Computed values

YCu2Zn in P63/mmc / r2SCAN / formation enthalpy -0.28 eV per atom
trigonal ZnMgSeS in P3m1 / HSE06 / formation enthalpy -1.21 eV per atom